r2SCAN meta-GGA run on CsSnTe2S (P1, no. 1) (remark: doubtful: the cell and its end members may not have kept one structure) finished: energy of mixing from CsSnS3 and CsSnTe3 in the P-1 structure = 13.43 meV/atom